Calculated properties

La₂Sn in #194 | DFT (r2SCAN) (remark: doubtful) | electronic density of states near the Fermi level (within about 0.4 eV): 1.311 states/eV per atom
ordered Hf₀.₅Ti₀.₅Ge₀.₅Si₁.₅ in #5, (100) facet, film thickness 8.6 Å | DFT (r2SCAN) | vacuum work function: 4.11 eV
GeSi5 in Pm | rev-vdW-DF2 | calculated largest gap near EF: 0.437 eV | calculated E_gap (HOMO-LUMO): 0.437 eV
pyrochlore La2Hf2O7 in Fd-3m | DFT (PBEsol) | mean atomic volume: 13.9 Å³/atom
Pt₃Ga₇ in #229, Si_Ga (4-fold site), 1-in-28 replacement | DFT (PBEsol) | electronic density of states near the Fermi level (within about 0.4 eV): 0.228 states/eV per atom
ZrWN₂ in #187, v_N× (next to 2 W and 3 Zr), 32-atom cell, chemical potentials of the pure elements | PET-MAD-S 1.6 (machine-learned potential) | formation enthalpy: 1.18 eV
HfZrN2Cl2 in C2/m, sheet, 2 layers | PBE+D3(BJ) | reciprocal of the direction-averaged inverse hole effective mass: 1.910 m₀
B4N3As in Pmm2, Zn substituting for B (next to 3 N), 1 in 16 | PBE+D3(BJ) | electronic density of states near the Fermi level (within about 0.4 eV): 0.036 states/eV per atom